formula; symmetry; system; theory; workfunction [eV]
(103) B4 Co4 Gd1 surface; P42/nmc; -; DFT (r2SCAN); 4.14
(010) Au1 Th3 surface; Cmcm; -; r2SCAN+rVV10; 3.28
(211) A15 Nb3Ga surface; -; -; DFT (r2SCAN); 3.89
(114) Hg1 Pd5 Zn2 surface; I4/mmm; -; r2SCAN+rVV10; 4.80
(010) F6 N1 O2 Pt1 surface; Cmmm; -; r2SCAN+rVV10; 7.94
(20-3) In5 Pd2 Sc4 surface; P2/m; -; DFT (r2SCAN); 3.99
Nb3Sb; Pm-3n; (111) surface; DFT (r2SCAN); 3.81
(201) Cd3 Na1 O4 surface; Cmmm; -; DFT (r2SCAN); 5.10
(001) Ge2 Ni1 Y3 surface; Pnma; -; r2SCAN+rVV10; 3.56
(21-31) Ti2 Zr1 surface; P6/mmm; -; DFT (r2SCAN); 3.40
(103) Ag1 Cu1 Zn2 surface; P4/mmm; -; DFT (r2SCAN); 4.46
PdIn4; P4/nbm; (001) surface; r2SCAN+rVV10; 3.84